{"compound": "monoclinic C₃H₁₅Cl₃MnNO₃P", "space_group": "P2₁", "method": "r2SCAN+rVV10", "distance between the nearest hydrogen and oxygen atoms [Å]": 0.98, "distance between the nearest nitrogen and hydrogen atoms [Å]": 1.03, "distance between the nearest hydrogen and carbon atoms [Å]": 1.09, "distance between the nearest phosphorus and oxygen atoms [Å]": 1.51, "distance between the nearest manganese and oxygen atoms [Å]": 2.13, "distance between the nearest hydrogen and chlorine atoms [Å]": 2.15}
{"compound": "monoclinic As1 Au1 La1", "space_group": "Cm", "method": "r²SCAN", "distance between the nearest gold and arsenic atoms [Å]": 2.55, "distance between the nearest lanthanum and gold atoms [Å]": 3.05}